Simulation summary

| compound | space group | system | functional | remark | result |
|---|---|---|---|---|---|
| O in place of one Al atom 2.9 Å below the Al-terminated NiAl(100) surface | - | O relaxes off the site | BEEF-vdW on rescaled rev-vdW-DF2 geometries | the same calculation in rev-vdW-DF2 missed its lab check on pure metals; the clean slab may be magnetic; run without spin, though it may be magnetic; metastable, as a structure with a displaced host atom lies lower | formation energy of substitutional O on the Al site relative to H2O(g) − H2(g) and Al(s) 2.48 eV |
| LaF3 (bulk) | P-3c1 | etch reaction LaF3(s) + 3 Hacac(g) → La(acac)3(g) + 3 HF(g) | rev-vdW-DF2//r2SCAN+rVV10 | only r2SCAN+rVV10 has a lab check's verdict | overall reaction energy per atom removed 3.49 eV |
| gaseous InH3(PMe3) | - | - | PBE0-D3(BJ) | - | electric dipole moment 5.89 D; HOMO level -7.15 eV; calculated ΔE_HOMO-LUMO 6.63 eV; vibrational zero-point energy 345.6 kJ mol⁻¹; standard molar entropy S°_m(298 K) 413 J/(mol K); harmonic wavenumber of the most intense infrared absorption 1744 cm⁻¹ |
| InSb | F-43m, no. 216 | copper interstitial at an intrinsic-type stacking fault with (111) fault plane, in the q = +1 charge state | HSE06 on r2SCAN geometries (VASP) | not checked against measurements; a relaxation didn't converge; uncertain by about 0.005 eV from the potential step across the fault | minimum segregation energy over sites in the planar fault, for the side of the polar fault on which the defect has the lower energy, negative if bound to the fault -0.043 eV |
| reduced-density amorphous InGaZnO4 (ρ = 5.24 g cm⁻³) | - | O vacancy (charge +1; the missing O was bonded to 1 Ga and 2 Zn; nearest metals Ga at 1.9 Å, Zn at 2.3 Å, Zn at 2.3 Å, Zn at 3.1 Å and In at 3.7 Å) | HSE06 on r2SCAN geometries | not checked against measurements; a learned potential made the glass; this form is never the stable one in HSE06 | In, Ga and H hyperfine-induced ESR width (SD of the full spectrum about its centre) 115.3 mT; square root of the second central moment of the full EPR spectrum due to In, Ga and H hyperfine interactions without the nucleus contributing most 16.7 mT; spin-density participation ratio normalised to a cell of about 170 atoms 0.024 |
| lanthanum-doped wurtzite GaN (16.7% of cation sites) | - | (0001) film, +3% biaxial strain, Ga40La8N48 SQS cell, homogeneous polarization switching via the h-BN-like structure | PBEsol | the same calculation in r2SCAN+rVV10 missed its lab check; real films switch at far lower fields | E_c,int from the path's maximum slope, forward direction 29.5 MV/cm; intrinsic coercive field from the maximum slope of the switching path, backward 29.5 MV/cm |
| an adlayer of CH3 on Al-terminated RuAl(100) | - | 1.07 nm² cell | RPBE//rev-vdW-DF2 | not checked against measurements | average adsorption energy per adsorbate at a coverage of 9.3 nm⁻² (negative if bound) -1.44 eV; average adsorption energy per adsorbate at a coverage of 10.2 nm⁻² (negative if bound) -1.24 eV; average adsorption energy per adsorbate at a coverage of 11.2 nm⁻² (negative if bound) -1.04 eV |
| amorphous InGaZnO_x (In/Ga/Zn molar ratio 4/2/3) | - | Ga atom (bonded to 4 O and 1 H; to 4 O without the defect; 2.06 Å from the defect) at interstitial H (charge -1; as H on metal; nearest metals In at 1.9 Å, Ga at 2.0 Å, Ga at 2.1 Å, Ga at 2.8 Å and Zn at 3.4 Å) | LAK on r2SCAN geometries | such values missed their lab check; a learned potential made the glass; usually not the lowest form at this charge | ⁷¹Ga quadrupolar coupling constant C_Q 19.6 MHz |
| adsorbate-free (111) surface of CoSi2 with Si/Co/Si as its top three atomic layers | - | O atom (bonded to O, and to Si of the surface; one of 2 alike) of intact adsorbed O2, θ = 0.91 nm⁻² | RPBE ΔSCF on r2SCAN+rVV10 geometries | not checked against measurements; at best metastable, as a reacted form is lower; a bond of the surface opens | XPS chemical shift of O 1s vs. O bonded to 2 H in H2O(g) (adsorbate-free surface work function added) -4.08 eV |
| the gas-phase ligand exchange Ti(N(CH3)2)3Cp + AlH3 → TiH(N(CH3)2)2Cp + AlH2(N(CH3)2) | - | - | transition-state theory with Eckart tunneling on r2SCAN-D4//ωB97X-D3(BJ) | not checked against measurements; in ωB97M-V at 300 °C it's limited by collisions, so only an upper bound; part of the path wasn't followed, so the barrier may be higher; overstated, as the saddle lies below the reactants | log10 of the high-pressure-limit rate constant (cm³ molecule⁻¹ s⁻¹) at 100 °C -9.4; log10 of the high-pressure-limit rate constant (cm³ molecule⁻¹ s⁻¹) at 200 °C -9.3; log10 of the high-pressure-limit rate constant (cm³ molecule⁻¹ s⁻¹) at 300 °C -9.3; log10 of the high-pressure-limit rate constant (cm³ molecule⁻¹ s⁻¹) at 400 °C -9.3 |
| Cr adatom on a free-standing 1T-TiS2 monolayer with a nearest-neighbour S divacancy across the layer, one vacancy in the top and one in the bottom face | - | - | HSE06+rVV10 on r2SCAN+rVV10 geometries | the same calculation in r2SCAN+rVV10 missed its lab check; includes a lasting relaxation of the sheet; the empty opening is metastable | transition-state energy for penetration relative to the free atom -1.39 eV; transition-state energy for passing through the sheet, relative to an adatom on the pristine sheet 1.34 eV |
| amorphous In-Ga oxide (In:Ga = 3:1) | - | In atom (neighbours O at 2.01, 2.05, 2.10 and 2.18 Å; nearest metal In at 3.25 Å; 2.27 Å from the defect) at an O vacancy (charge +1; the missing O was bonded to 4 In; nearest metals In at 2.2 Å, In at 2.3 Å, In at 2.3 Å, In at 2.4 Å and In at 3.6 Å) | LAK on r2SCAN geometries | a learned potential made the glass; it may ionize in a larger cell; this form is never the stable one in HSE06 | local s spin magnetization inside the PAW sphere 0.012 electrons; p contribution to the atom's net spin in its projector augmented-wave (PAW) sphere 0.011 electrons; d spin density integrated over the atom's PAW sphere 0.007 electrons |
| VSi2 | P6222 | free-standing 0.63 nm thick (0001) film, 3 atomic layers, 300 K, current along [10-10] | PBEsol on rescaled r2SCAN geometries | not checked against measurements | ballistic Landauer conductance per width 3.36 G₀/nm; conductance per unit cross-section in the ballistic limit 0.412 ×10¹⁵ S/m²; ballistic conductance per unit area normalised by its bulk value 0.971; bulk-normalized conductivity (CRTA, same τ as bulk) 1.17; majority-spin ballistic conductance fraction G_maj/(G_maj + G_min) 42 % |
| amorphous SiO2 slab bearing 4.1 surface Si-CH3 groups per nm² | - | reaction RuO4 → RuO4 (which only trades O with the surface, and is left with no bond to it), 1.45 nm² surface unit cell | ωB97M-V//r2SCAN+rVV10 | not checked against measurements; a product has no bond to the surface, and might desorb; may include the release of crowding strain; one patch of a glass that a learned potential made; other bonds change too; the slab may have a lower form | ΔE_r for forming the adsorbed products from the non-interacting reactants -0.33 eV |
| pristine TiN(100) | - | C atom (bonded to 2 H, O and C) of intact adsorbed EtOH, θ = 0.86 nm⁻² | r2SCAN ΔSCF on r2SCAN+rVV10 geometries | not checked against measurements; the hole is probably overscreened in this small cell | core-level C 1s binding-energy shift (relative to C bonded to 2 H, O and C in gaseous EtOH, after adding the adsorbate-free surface's work function) -1.67 eV; final-state (screening) part of the C 1s shift (relative to C bonded to 2 H, O and C in gaseous EtOH, after adding the adsorbate-free surface's work function) -2.30 eV |
| one Ta atom on free-standing monolayer 1T-TiS2 with two S vacancies, one in each face and as close as they can be | - | - | r2SCAN+rVV10 | not checked against measurements; the empty opening is metastable; assumes that the spin changes freely; a lower state that displaces an atom of the sheet isn't counted | permeation barrier across the sheet, referenced to the lowest-energy site 1.79 eV |
| antiferrodistortive SrTiO3 | - | nearest-neighbor V_Sr–H_i pair, charge 0, spin 1/2, about C1 symmetry, nucleus: H with 1 O at 0.97 Å, part of the defect, 3.6 Å from the atom with the most spin | HSE06 | this charge is never the stable one; some of the distortion may be the host's own | ¹H principal hyperfine coupling constant (smallest in magnitude) -1.42 MHz; intermediate-magnitude principal value of the ¹H hyperfine tensor -1.53 MHz; ¹H principal hyperfine coupling constant (largest in magnitude) 2.96 MHz |
| dysprosium-doped wurtzite GaN (25% of cation sites) | - | fully relaxed Ga36Dy12N48 supercell, one special quasi-random structure | r2SCAN+rVV10 | - | effective coordination number of gallium 4.0; average first-shell bond length of Ga 1.965 Å; effective coordination number of dysprosium 4.0; average first-shell bond length of Dy 2.231 Å; effective coordination number of nitrogen 3.7; average first-shell bond length of N 1.998 Å |
| ruthenium at the Σ5 [001](210) symmetrical tilt grain boundary in fcc rhodium | - | occupying Rh lattice sites, 1.24 solutes per nm² | PBEsol + Landauer transport | the same calculation in r2SCAN missed its lab check on pure metals' clean boundaries; may not be converged | increase in resistance-area product over the clean boundary 0.024 fΩ m²; specific resistance 0.342 fΩ m²; mean reflection coefficient for electrons 44.4 %; areal Landauer conductance 1.301 ×10¹⁵ S/m² |
| solid Ni(C4H11NO)(acac)2 (C4H11NO has SMILES CN(C)CCO) | - | molecular crystal, space group P-1, 2 formula units per primitive cell | rev-vdW-DF2 | this method missed its lab check on differences between like compounds | zero-point energy change on sublimation -6.2 kJ mol⁻¹ |
| transition state of the gas-phase reaction Hf(CH3)2Cp2 + SiH(NH2)3 → HfH(CH3)Cp2 + Si(CH3)(NH2)3 | - | singlet path; second reactant: a molecular model of a hydride on nitride; surface modeled: silicon nitride | ωB97X-D3(BJ) | - | breaking Hf–C bond length 2.80 Å; MBO of the breaking Hf–C bond 0.19; breaking Si–H bond length 1.71 Å; MBO of the breaking Si–H bond 0.37; length of the forming Hf–H bond 1.86 Å; MBO of the forming Hf–H bond 0.55 |
| bare Ru(0001) | - | reaction HfCp(NMe2)3 → Hf(C5H5)(NMe2)2* + NMe2* (HfCp(NMe2)3 = (cyclopentadienyl)tris(dimethylamido)hafnium) at a full inhibitor layer of butanal (bound by butanal → C4H7O* + ½ H2; 3.8 per nm²), 1.57 nm² cell, gas at 10 Pa | transition-state theory on optB88-vdW//r2SCAN+rVV10 | not checked against measurements; an unconfirmed saddle; with estimated vibrations | log10 of the forward rate constant from the adsorbed state (s⁻¹) at 250 °C -13.4 |
| SiCl2CH3* → SiClCH3* + Cl* on W(110) | - | - | harmonic transition-state theory on RPBE//rev-vdW-DF2 | further bonds break past the saddle | log10 k_f(200 °C) in s⁻¹ 11.6; log10 k_f(300 °C) in s⁻¹ 11.8; log10 k_f(400 °C) in s⁻¹ 12.0; log10 of the reverse rate constant in s⁻¹ at 300 °C, per site at unit coverages 8.5 |
| H2S adsorbed on H-terminated Ge(111), with one H on each top Ge atom | - | molecular adsorbate, areal density 0.80 nm⁻² | ωB97M-V//r2SCAN+rVV10 | not checked against measurements | adsorption energy (negative if bound) -0.14 eV |